First-principles data

We ran r2SCAN on diffusion of interstitial Re in Mo3Si (Pm-3n) and found that its Q_Bader(Re), lowest-energy state is -0.86 e, its Re magnetic moment in the lowest-energy configuration is 0 Bohr magnetons, its defect relaxation volume in the ground state is 25.3 Å³, its shortest Re–Si interatomic distance in the most stable configuration is 2.37 Å and its shortest Re–Mo interatomic distance in the most stable configuration is 2.64 Å.

When magnesium- and hafnium-codoped wurtzite AlN, with 8.33% and 8.33% of cation sites occupied, respectively ((0001) film, 0% biaxial strain, Al40Mg4Hf4N48 SQS cell, homogeneous polarization switching via the h-BN-like structure) is calculated with r2SCAN (remark: the same calculation in r2SCAN+rVV10 missed its lab check; real films switch at far lower fields), the intrinsic coercive field from the maximum slope of the switching path, forward is 29.9 MV/cm and the E_c (intrinsic, max. path slope, backward) is 29.0 MV/cm.

When Mg on Zn's site next to a vacancy of O in wurtzite ZnO (P63mc) (net spin 1 μB at charge +1 and 0 μB at charge 0) is calculated with HSE06 (remark: one charge is never the lowest (negative U); the pair isn't bound at some charges; from an extrapolated curve; such barriers missed their lab check, and real ones can be far lower), the ΔE_b for hole capture, q = 0 (classical, from potential energy curves along the configuration coordinate) is 0.05 eV.

We ran r2SCAN on the Ge_2O≡Ge• dangling bond with added NH2, near the Al2O3/Ge(001) interface (depth 0.8 Å in the Ge, upper (001) face against Al2O3, interface 1) (remark: one site in one model; the passivant also bonds to other atoms; this method missed its lab check) and found that its N–H bond length in charge state 0 is 1.016 Å, its N-H stretch harmonic vibrational frequency in the 0 charge state is 3492 cm-1, its anharmonic N-H stretch LVM frequency, charge state 0 is 3342 cm-1, its harmonic vibrational frequency of the N-D stretch, charge 0 is 2552 cm-1 and its anharmonic N–D stretching-mode wavenumber (q = 0) is 2471 cm-1.

We ran HSE06 ΔSCF on r²SCAN+rVV10 geometries on a Si atom (bonded to 2 H and 2 N) of intact adsorbed SiH2(NHtBu)2 on Si(100)-p(2×2) (clean, buckled dimers) (adsorbate coverage of 0.42 per nm²) (remark: its lab check passed, but had no case like this; at best metastable, as a reacted form is lower) and found that its E_B(Si 2p3/2) (adsorbate-free surface E_vac = 0, calibrated to one experimental line) is 106.51 eV and its Si 2p3/2 CLS relative to the substrate component is 2.21 eV.

We ran RPBE on rescaled r²SCAN geometries on a free-standing 1.06 nm diameter [100] nanowire of Os2Al3 (I4/mmm) (20 atoms per repeat, as Al12Os8, 300 K, current along the wire) (remark: not checked against measurements; functionals differ widely on its moments) and found that its ballistic conductance G_b with E_F shifted by -0.2 eV is 7.85 G₀, its ballistic conductance G_b with E_F shifted by -0.1 eV is 7.72 G₀, its ballistic conductance G_b with E_F shifted by +0.1 eV is 8.08 G₀ and its ballistic conductance G_b with E_F shifted by +0.2 eV is 7.38 G₀.

When the band of the Si-C stretch of CH3 bonded to Si (the lower in wavenumber of 2 such; one mode per cell) at the reacting site after the step N-H* + SiMe2(NMe2)2 → N-SiMe(NMe2)2* + CH4 on β-Si3N4(0001) with 6.0 NH2 and 6.0 NH per nm² (1.5 nm² cell) is calculated with r²SCAN+rVV10 (remark: such values missed their lab check in r2SCAN+rVV10; the product may have lower forms), the harmonic frequency is 711 cm-1.

When a free-standing (110)-cut membrane of rutile-structured TiO2 (P42/mnm) comprising 4 cationic layers (2×1 slab, both faces treated alike, 1 × (2 N substituting 3 O) per face, per 38 Å² cell) is calculated with HSE06 on r²SCAN+rVV10 geometries (remark: this method missed its lab check; the k-mesh can miss a band edge), the depth of the bulk valence band maximum below the average of the two surface vacuum levels is 7.21 eV.

When an O atom (bonded to 3 Ga; 3.78 Å from the defect) at an O vacancy (charge +2; the missing O was bonded to 3 Ga; nearest metals Ga at 2.3 Å, Ga at 2.3 Å, Ga at 2.9 Å, Ga at 3.0 Å and Zn at 3.3 Å) in gallium zinc oxide (amorphous, 5 Ga per 1 Zn) is calculated with r2SCAN (remark: not checked against measurements; a learned potential made the glass; includes a lasting rearrangement of the glass; without the cell's charged background, about 0.2 eV higher per unit of positive charge; with the core hole its sign may differ), the initial-state ΔBE(O 1s) vs. the O mean in the defect-free film is -0.19 eV and the initial-state O 1s core-level shift (CLS) from the same atom's binding energy in the pristine structure is -0.01 eV.

When a parallel WSi2N4 bilayer sliding from AbBcBbA BcCaCcB to AbBcBbA CaAbAaC stacking (ε_biaxial = +2%, registry given bottom first, anions in caps) is calculated with optB86b-vdW (remark: the same calculation in r2SCAN+rVV10 missed its lab check), the shear soliton width (Frenkel-Kontorova model) is 6.79 nm.

When the etch step CF4(g) → CF2 (on 1 N) + 2 F (each on 1 Al), with the surface's Al-N formed, and Al-N parted (CF4 breaking its C-F bond) on clean AlN(10-10) surface (lateral cell size: 0.93 nm²) is calculated with transition-state theory on rev-vdW-DF2//r²SCAN+rVV10 (remark: not checked against measurements; a lower path may exist; crowded by its periodic images), the log10 of the reaction rate per free site in s⁻¹ from the gas phase at 1 Torr and 25 °C is -8.3, the log10 of the reaction rate per free site in s⁻¹ from the gas phase at 1 Torr and 250 °C is -3.2, the log10 of the reaction rate per free site in s⁻¹ from the gas phase at 1 Torr and 600 °C is -0.2, the decadic logarithm of the barrier-crossing rate constant in s⁻¹ from the adsorbed state at 25 °C is -1.8, the decadic logarithm of the barrier-crossing rate constant in s⁻¹ from the adsorbed state at 250 °C is 4.8 and the decadic logarithm of the barrier-crossing rate constant in s⁻¹ from the adsorbed state at 600 °C is 8.3.

When InGaZnO4 (R3m) doped with tungsten to 7.7×10²⁰ atoms/cm³ (6.25% of the gallium sites) (Ga and Zn separated into different layers, periodic neutral dopants, undoped r2SCAN lattice parameters, site sym. 3m, w/o SOC) is calculated with TASK on r²SCAN geometries (remark: not checked against measurements; another form is close in energy, and other methods may prefer it), the valence-band shift ΔE_v relative to the undoped crystal, aligned at the host cores is -0.030 eV, the valence-band-edge spectral weight after doping is 95 %, the W character of the VBM is 0.2 %, the minority-minus-majority spin splitting of the valence band maximum (VBM) is 0.009 eV, the CBM shift upon doping, with host-core alignment is -0.020 eV and the spectral weight retained by the conduction band edge is 99 %.

When a Si vacancy near the interface of Al2O3 on 4H-SiC(0001) (4.0 Å into the 4H-SiC from interface 2, the C face, (000-1), of 4H-SiC against Al2O3, at a site bonded to 4 C) is calculated with HSE06 (remark: one site in one model; a metastable level; the defect moves or rebonds away from this site; includes a wider rearrangement of the stack; involves a charge that breaks a bond of the interface's own; this method missed its lab check; includes rebonding), the E_opt(+1 → 0) above E_V of 4H-SiC is 2.35 eV, the lattice relaxation energy following the vertical +1 → 0 transition is 0.81 eV, the E_opt(0 → +1) above E_V of 4H-SiC is 0.76 eV, the lattice relaxation energy following the vertical 0 → +1 transition is 0.78 eV and the mass-weighted distortion ΔQ (+1/0) is 19.8 amu^½ Å.

When magnesium and zirconium co-doped zinc blende Al0.75Sc0.25N, 4.17 at.% Mg and 4.17 at.% Zr on the cation sublattice (relaxed lattice parameters and positions (zero stress), one Al32Sc12Zr2Mg2N48 SQS, no configurational averaging) is calculated with r2SCAN (remark: not checked against measurements), the unit-cell parameter a is 4.535 Å.

We ran TASK on r²SCAN+rVV10 geometries on ferroelectric orthorhombic (Pca2_1) Hf0.5Zr0.5O2(001) sandwiched between RuAl(110) electrodes under short-circuit conditions (8 cation planes thick, ordered alloy, CsCl-type RuAl strained to fit the film, abrupt single-domain model, polarization counted from cubic fluorite, with 1/2 O added and 1/2 H added for each outermost cation at its top interface, at the bottom electrode) (remark: the same calculation in r2SCAN+rVV10 missed its lab check; includes any change in the interface's bonding) and found that its change in electron Schottky barrier height on polarization reversal (P away from minus toward the electrode) is -0.09 eV.

We ran rev-vdW-DF2 on CH2CCHCCH2 adsorbed on Al/Cu-terminated η2-CuAl(001) (axes b < c < a) and found that its minimum adsorbate–surface C–Al distance is 2.00 Å and its longest C-C bond length in the adsorbate is 1.44 Å.

We ran r2SCAN on a defect pair of a H interstitial defect and a Sn-on-Ga substitution in alpha-GaN (ground-state configuration in each charge state) (remark: not checked against measurements) and found that its relaxation volume in charge state 0 is 9.7 Å³, its dE_f/dε for biaxial strain in the (001) plane, tension positive, q = 0 is -155 meV/%, its strain derivative of the defect formation energy for uniaxial stress along [100] (tensile strain positive), charge state 0, minimum over defect orientations is -60 meV/% and its dE_f/dε for uniaxial stress ∥ [100] (ε > 0 in tension, q = 0, max. over orientations) is -48 meV/%.

We ran harmonic transition-state theory on optB88-vdW//rev-vdW-DF2 on the reaction BH3* + Cl* → BH2* + HCl* on Mo(321) precovered with 7.2 Cl per nm² (1.11 nm² cell) (remark: the same calculation in rev-vdW-DF2 missed its lab check on clean surfaces' barriers; the layer rearranges into a higher form than its reference, and a lower one may exist) and found that its log10 of the forward rate constant in s⁻¹ at 200 °C, per site at unit coverages is -8.8, its log10 of the forward rate constant in s⁻¹ at 300 °C, per site at unit coverages is -4.8, its log10 of the forward rate constant in s⁻¹ at 400 °C, per site at unit coverages is -2.0 and its log10 of the reverse rate coefficient in s⁻¹ per surface site at 300 °C, for unit coverages of the reacting species is 5.9.

We ran r²SCAN+rVV10 on a shorted capacitor of wurtzite Ga0.67Sc0.33N (0001) between Ti-ended TiC(111) electrodes (8 cation planes thick, ordered alloy with zigzag chains of the rarer cation, rock-salt TiC strained to fit the film, single domain) (remark: not checked against measurements) and found that its lower principal misfit strain in the electrode fitted to the film (+ tensile, − compressive) is -6.3 % and its algebraically larger principal strain of the electrode made commensurate with the film (compression negative) is -6.3 %.

We ran ωB97M-V//r²SCAN+rVV10 on the reaction Y(acac)2* + F* + Hacac(g) → Y(acac)3* + HF(g) at the added Y atom (originally bonded to 6 F) on YF3(010) with a single YF3 unit added (in-plane supercell area: 1.66 nm2) (remark: not checked against measurements) and found that its reaction energy ΔE for taking up the ligand is -0.01 eV.

We ran r²SCAN+rVV10//rev-vdW-DF2 on a SiH3N(CH3)2 adsorbate on Si-terminated TaSi2(10-12) bearing 7.9 Cl atoms nm⁻² (periodic surface cell of 1.53 square nanometres) (remark: the same calculation in rev-vdW-DF2 missed its lab check on clean surfaces; the surface itself rearranges; the layer rearranges into a higher form than its reference, and a lower one may exist; an adsorbed state may be short-lived; it may split as it lands; the layer has a lower arrangement that the search missed; may include a further rebuilding of the surface) and found that its surface binding energy of the adsorbate, E_b (negative if bound) is -0.58 eV and its weakening of adsorption relative to the clean surface (positive if weaker) is 1.24 eV.

When a defect pair of a H interstitial defect and a Ti-on-Hf substitution in HfO2 (Pca2_1) (charge -2, spin 1/2, about C1 symmetry, nucleus: Hf with 7 O at 2.05 to 2.29 Å, 3.39 Å from the atom with the most spin) is calculated with HSE06 (remark: the electron may be partly the host's own), the site spin magnetisation (Voronoi-cell integration) is 0.002 electrons and the d-projected spin magnetization within the atom's PAW sphere is 0.002 electrons.

We ran PBEsol on volume diffusion of La in fcc Rh (remark: the same calculation in r2SCAN missed its lab check) and found that its La_Rh–V_Rh pair migration barrier is 2.15 eV.

When the gas-phase protolysis Hf(N(CH3)2)3Cp + N2H4 → Hf(N(CH3)2)3(NH2NH) + CpH is calculated with r²SCAN-D4//ωB97X-D3(BJ) (remark: the same calculation in ωB97M-V missed its lab check on transition metals' reaction enthalpies), the H(products) − H(reactants) at 298 K is 49.9 kJ mol⁻¹.